DFT results

Task: estimate the HSE06 hybrid DFT result for Mg on Si's site next to interstitial K in alpha-quartz SiO2 (P3221) (charge 0, spin 1/2, about C1 symmetry, nucleus: O with 1 Si at 1.61 Å, 1 Mg at 2.03 Å and 1 K at 2.43 Å, 2.37 Å from the atom with the most spin) (remark: HSE06, which gave the structure, may spread the hole too far).
Answer: isotropic hyperfine parameter a for ¹⁷O -77.2 MHz, uniaxial hyperfine constant b of the oxygen-17 nucleus (A∥ = a + 2b) -55.7 MHz, quadrupolar coupling constant χ of oxygen-17 -6.16 MHz, η_EFG 0.87, spin-up minus spin-down electron count in the atom's Voronoi cell 0.348 electrons and local s-channel spin population (PAW-sphere projection) 0.012 electrons

Task: estimate the PBEsol on r2SCAN geometries result for solute Mo atoms in iridium dioxide (P4₂/mnm) (rich limits from the elemental reference phases or the onset of spontaneous vacancy formation, neglecting secondary compound phases) (remark: not checked against measurements).
Answer: Q_int (equilibrium, Ir-rich, from the most stable site) 6.13 eV and Q_int (equilibrium, O-rich, from the most stable site) 8.78 eV

Task: estimate the r2SCAN+rVV10 result for the removal of one surface atom as TaO2(g) on initially bare Ta(110), after adsorbing 6.5 O per nm² (0.92 nm² cell) (remark: not checked against measurements; an upper bound).
Answer: E_removal (easiest site found, any ligands from the surface) 9.69 eV

Task: estimate the ωB97X-D3(BJ) result for the reactant complex (RC) of the protolysis In(CH₃O)(CH₃)₂(g) + CH₃OH(g) → In(CH₃O)₂(CH₃)(g) + CH₄(g) (singlet state).
Answer: r(H–C) for the bond made in the reaction 3.63 angstrom and H-C MBO (bond formed on reaction) 0.00

Q: What does HSE06 on r2SCAN geometries give for a Ga atom (neighbours O at 1.79, 1.83, 1.85 and 1.89 Å; nearest metal Ga at 2.90 Å; 4.58 Å from the defect) at an O vacancy holding one H (charge 0; as H on metal; the missing O was bonded to 1 Ga and 2 Zn; nearest metals Zn at 1.8 Å, Ga at 1.9 Å, Zn at 2.0 Å, Zn at 2.7 Å and Zn at 3.3 Å) in amorphous InGaZnO₄ (a-InGaZnO₄) (remark: a learned potential made the glass; it may ionize in a larger cell; this form is never the stable one in HSE06)?
A: The l = 0 component of the spin population in the atom's PAW augmentation sphere is 0.006 electrons, the on-site p spin magnetisation within the PAW radius is 0.005 electrons and the d component of the site-projected spin magnetisation (PAW sphere) is 0.001 electrons.

Q: What does r2SCAN meta-GGA give for Be interstitial at the interstitial-type Frank partial dislocation in silicon (Fd-3m) (Burgers vector 1/3⟨111⟩, line along ⟨110⟩, fault plane (111), core structure: 5/7 ring, with every atom fourfold, one defect per 15.4 Å of line) (remark: this method missed its lab check)?
A: The binding energy to the dislocation (positive = attractive) at a Fermi level 0.16 eV above the VBM is 0.98 eV and the binding energy to the dislocation (positive = attractive) at a Fermi level 0.42 eV above the VBM is 1.24 eV.

Task: estimate the DFT (PBEsol) result for diffusion of the pair of substitutional Ti and a vacancy on Al sites along the Σ3 (112)[1-10] symmetric tilt grain boundary in L12 Al3Sc (remark: not checked against measurements; not relaxed in its magnetic state).
Answer: segregation energy relative to the same defect in bulk Al₃Sc (negative = favourable) -1.41 eV

Q: What does ωB97X-D3(BJ) give for an intermediate of the gas-phase reaction Hf(CH3)2Cp2 + SiCl(OSiH3)3 → Hf(CH3)2CpCl + Si(OSiH3)3(cyclo[CHCHCHCHCH]) (singlet, whose only reacting bonds are the old Hf-C and the new Si-C; second reactant: a molecular model of a chloride; surface modeled: silica)?
A: The d(Hf–C) for the bond broken by the reaction is 2.50 angstrom, the Mayer bond order of the Hf–C bond broken in the reaction is 1.22, the d(Si–Cl) for the bond broken by the reaction is 3.30 angstrom, the Mayer bond order of the Si–Cl bond broken in the reaction is 0.12, the r(Hf–Cl) for the bond made in the reaction is 4.07 angstrom and the Hf-Cl MBO (bond formed on reaction) is 0.05.

Q: What does r2SCAN meta-GGA give for an O atom (bonded to 3 Ga; 2.93 Å from the defect) at an O vacancy (charge +2; the missing O was bonded to 3 Ga; nearest metals Ga at 1.9 Å, Ga at 1.9 Å, Ga at 2.1 Å, Ga at 3.2 Å and Zn at 3.5 Å) in Ga-Zn-O in the amorphous phase (Ga:Zn at. ratio 2:1) (remark: not checked against measurements; a learned potential made the glass; includes a lasting rearrangement of the glass; without the cell's charged background, about 0.2 eV higher per unit of positive charge; with the core hole its sign may differ)?
A: The initial-state oxygen 1s core-electron binding energy minus its mean value in the film without defects is 0.69 eV and the O 1s binding energy shift in the initial-state approximation, relative to the same atom without the defect is -0.05 eV.

Q: What does HSE06 on r2SCAN geometries give for the nearest metal to an H on metal at an O vacancy holding two H (charge 0) in In-Zn-O in the amorphous phase (In:Zn at. ratio 1:3) (remark: such values missed their lab check; a learned potential made the glass; some sites include a lasting rearrangement of the glass)?
A: The mean absolute ⁶⁷Zn quadrupolar coupling constant C_Q over 11 sites where that atom is Zn is 18.2 MHz, the min abs(C_Q) of ⁶⁷Zn over 11 sites where the atom is Zn is 8.5 MHz, the largest absolute ⁶⁷Zn quadrupole coupling constant C_Q among 11 sites occupied by Zn is 30.8 MHz and the standard deviation (1σ) of the magnitude of the ⁶⁷Zn quadrupolar coupling constant C_Q over 11 Zn sites is 5.8 MHz.

Task: estimate the harmonic transition-state theory on rev-vdW-DF2 result for the elementary step SiH₄* + F* → SiH₃* + HF* on HfSi(210) with Si termination (b < c < a setting) (remark: this method missed its lab check on barriers).
Answer: log10 of the forward reaction rate per site in s⁻¹ at unit coverages and 200 °C -3.7, log10 of the forward reaction rate per site in s⁻¹ at unit coverages and 300 °C -0.7, log10 of the forward reaction rate per site in s⁻¹ at unit coverages and 400 °C 1.5 and log10(k_rev/s⁻¹) at 300 °C, per site at unit coverages 10.8

Q: What does HISS give for Ba on Hf's site next to Ta on Hf's site in monoclinic HfO2 (P21/c) (net spin 1 μB at charge -2 and 2 μB at charge -3) (remark: the spin is unsure; the pair isn't bound at some charges; the host also self-traps holes; such values missed their lab check)?
A: The vertical PL energy, valence band hole captured by the defect at q = -3 is 5.43 eV.